Calculated properties

We ran HSE06 on a Ca-on-Mg substitution in trigonal Sr3Mg2Cu2As4 (#164) (1 out of 8) and found that its substitution energy E_sub is -0.02 eV. We ran MACE-MPA-0 (machine-learned potential) on tetragonal Ti2NiSi2 (#127) and found that its K0 is 167 GPa. When W substituting for Hf in HfTi5N5 (C2/m) (1 in 4) is calculated with PBEsol, the electronic density of states near the Fermi level (within about 0.4 eV) is 0.472 states/eV per atom. When the tetragonal NbPd2Al3(101) surface (#123) (11.3 Å thick) is calculated with HSE06, the vacuum work function is 4.52 eV. When orthorhombic Ca4BiTe2Br (#66) is calculated with sX-LDA, the calculated Eg is 0.71 eV. When a (100) film of Ba3Al2Sn2 (around 11 Å in thickness) is calculated with HSE06, the electronic density of states near the Fermi level (within about 0.2 eV) is 0.675 states/eV per atom. We ran r2SCAN on an Y-on-Mo substitution (site 2 of 2) in beta′-MoO3 (#14) (1 out of 8) (remark: doubtful) and found that its net μ_spin per cell is 3 μ_B. When trigonal HfNbSn2S8 (#156) is calculated with LDA, the electronic density of states near the Fermi level (within about 0.4 eV) is 0.223 states/eV per atom. When the trigonal In2Te(0001) surface (#164) (16.6 Å thick) is calculated with SevenNet-l3i5 (machine-learned potential), the surface energy γ is 0.13 J m⁻². We ran PBEsol on the (100) surface of IrF4 (Fdd2) (11.7 Å film) and found that its nearest-neighbor distance averaged over all atoms is 1.882 Å, its z_max − z_min of the slab's atomic positions is 12.89 Å and its smallest interatomic separation is 1.833 Å. We ran HSE06 on the cubic ScZrRuIr(110) surface (#216) (6.8 Å thick) (remark: doubtful) and found that its electronic density of states near the Fermi level (within about 0.2 eV) is 0.545 states/eV per atom. When a neutral O interstitial in VPt12Au3 (P4/mmm) (32-atom cell) is calculated with PBEsol, the electronic density of states near the Fermi level (within about 0.4 eV) is 1.040 states/eV per atom. When a neutral Pd vacancy in triclinic Pd2Au8Al (#2) (33-atom simulation cell) is calculated with HISS, the electronic density of states near the Fermi level (within about 0.4 eV) is 0.265 states/eV per atom. When the tetragonal FePtNi2(100) surface (#119) (7.3 Å thick) is calculated with PBEsol, the vacuum work function is 4.95 eV. We ran r2SCAN on an In-on-Ga substitution in hexagonal AgCuGa (#187) (1 out of 12) and found that its substitution energy E_sub is 0.27 eV. When a Bi-on-Se substitution in a sheet of Mo2SSeTe2 (1 out of 6) is calculated with LDA (remark: doubtful), the vacuum work function is 5.21 eV. We ran r2SCAN on neutral interstitial H in hexagonal Mg2Ni3In3 (#193) (32-atom simulation cell, with respect to the elemental phases) and found that its energy of formation is -0.16 eV. When PbSnTe2 (R3m) is calculated with PET-OMat-S (machine-learned potential), the volume per atom is 35.8 Å³/atom. When a neutral S vacancy (site 2 of 3) in a sheet of Hf2PtS3Se3 (27-atom simulation cell) is calculated with HSE06, the CBM depth below vacuum is 5.48 eV. When the (100) surface of CaPdBi (Pnma) (3.7 Å film) is calculated with r2SCAN, the vacuum work function is 3.42 eV. When monoclinic Ga5Al2As5Sb2 (#8) is calculated with r2SCAN+D3(BJ), the calculated highest occupied to lowest unoccupied eigenvalue gap is 0.095 eV. When tetragonal RuRh2Co (#123) is calculated with PBEsol+SOC, the net magnetization is 0.47 μB per atom. When the trigonal La2Pd6Sn(10-11) surface (#164) (7.7 Å thick) is calculated with HSE06, the calculated Eg is 0.00 eV. When the monoclinic Ag2Al(010) surface (#8) (7.3 Å thick) is calculated with HISS, the calculated Eg is 0.00 eV.